Simulation summary

formula  symmetry  functional  calculated band gap [eV]
VZrCSi  #164  rSCAN  0.0